Computed values

α-cristobalite SiO2(101) with 4.9 single silanols per nm², band of the Si-O stretch of OH bonded to Si (mixed with the bend of OH bonded to Si; motion of the slab's own bonds; 5 modes per cell) at the reacting site before the step O-H* + Hf(NEtMe)4 → O-Hf(NEtMe)3* + HNEtMe, 1.6 nm² cell | PBEsol (remark: such values missed their lab check in r2SCAN+rVV10) | intensity-weighted centroid of the harmonic frequencies 905 cm-1